TiAl3-type Pt3V; DFT (LDA); density of states within about 0.2 eV of the Fermi level: 1.030 states/eV per atom; mean Fermi velocity: 2.842 10⁵ m/s; largest spin moment on one atom: 0.001 μB; vs experimental value: Pt3V (phase not stated): ordered moment = 1 μB (for V, 1.7 K, atomically ordered)
orthorhombic N2VW (No. 31), +4.5% (001) biaxial strain; DFT-r2SCAN; density of states within about 0.2 eV of the Fermi level: 0.617 states/eV per atom; energy relative to the unstrained cell: 36.17 meV/atom; mean in-plane stress, positive in tension: 11.46 GPa
corundum-type Ti2O3 (R-3c), +1% uniaxial strain along [0001]; DFT-PBEsol (remark: doubtful); density of states within about 0.2 eV of the Fermi level: 0.434 states/eV per atom
tetragonal C2HfZr (No. 123); DFT-r2SCAN; density of states within about 0.2 eV of the Fermi level: 0.118 states/eV per atom; shear modulus (Hill average): 184.0 GPa; Young's modulus (Hill average): 440.2 GPa; elastic constant C11: 481.8 GPa; elastic constant C12: 129.4 GPa; elastic constant C13: 111.5 GPa
rhombohedral CSi3 (No. 160), under uniaxial strain of -3% in the [0001] direction; GFN1-xTB (tight binding) (remark: doubtful: it relaxed to a cell whose proportions differ from the given one's by over 8%); density of states within about 0.2 eV of the Fermi level: 0.069 states/eV per atom; energy relative to the unstrained cell: 10.36 meV/atom; uniaxial stress, positive in tension: -7.001 GPa
hexagonal GaInLa (No. 187); DFT-PBEsol; density of states within about 0.2 eV of the Fermi level: 0.553 states/eV per atom; mean Fermi velocity: 4.984 10⁵ m/s
cubic AlBi2O6Ru (No. 225); DFT-PBEsol; density of states within about 0.2 eV of the Fermi level: 0.439 states/eV per atom; spin polarisation near the Fermi level: -17.77 %
trigonal C2Hf2NZr (No. 156), in the TiHf2C2N lattice; DFT (LDA); density of states within about 0.2 eV of the Fermi level: 0.164 states/eV per atom